formula & symmetry & system & method & surface energy [J/m2] \\
\hline
Sc3FeGa3Sn2 & P-62m & (10-10)-oriented surface, film thickness 12.0 Å & DFT-PBEsol & 1.08 \\